According to DFT (r2SCAN), the substitutional-interstitial W-O pair (W on the Cu site) in copper (No. 225) (108-site supercell, pair separation 1.90 Å, 4 common host neighbors, O coordinated by 5 Cu) has a V_rel(pair) − ΣV_rel(isolated defects) of 0.4 Å³, a maximum displacement d_max of the host atoms of 0.24 Å, a q_Bader(W) of 0.86 e, a shortest W-Cu interatomic distance of 2.54 Å, a displacement of W from the ideal lattice site of 0.09 Å and a q_Bader(O) of -1.15 e.
At the DFT (r2SCAN) level, the substitutional-interstitial Ru-H pair (Ru on the Al site) in aluminum (No. 225) (108-site supercell, pair separation 3.33 Å, 2 common host neighbors, H coordinated by 4 Al) shows a V_rel(pair) − ΣV_rel(isolated defects) of -0.2 Å³, a maximum displacement d_max of the host atoms of 0.14 Å, a q_Bader(Ru) of -3.20 e, a shortest Ru-Al interatomic distance of 2.73 Å, a displacement of Ru from the ideal lattice site of 0.01 Å and a q_Bader(H) of -1.16 e.